* bare Cu(110), surface Cu atom (bonded to H and 7 Cu, and to Si of the adsorbate; 0.1 Å above the adsorbate-free surface's top heavy atom; one of 2 alike) beside the adsorbed product of the step SiH2Cl2 → SiH2Cl* + Cl*, coverage 0.93 per nm²: r2SCAN ΔSCF on r2SCAN+rVV10 geometries (remark: its lab check passed, but had no case like this; the product may have lower forms) BE(Cu 2p3/2) relative to the Fermi edge with single-line experimental calibration 933.06 eV, binding energy offset of the copper 2p3/2 photoemission peak from the substrate's own peak 0.26 eV, Cu 2p3/2 initial-state shift vs. the substrate line 0.21 eV, final-state contribution to the Cu 2p3/2 core-level shift relative to the substrate peak 0.05 eV